Calculated properties

formula, space group, system, functional, result
Tl2WO4 (thallium(I) tungstate), #5, (110) face, r2SCAN+rVV10, surface energy σ 0.31 J m-2
PtBa2O2, #139, -, r2SCAN, mean atomic volume 20.3 Å^3/atom
OsNi2Ta, #123, -, r2SCAN, formation energy from the elements -0.25 eV per atom
Al2BeSiN4, #31, -, HSE06, calculated E_g^dir 6.49 eV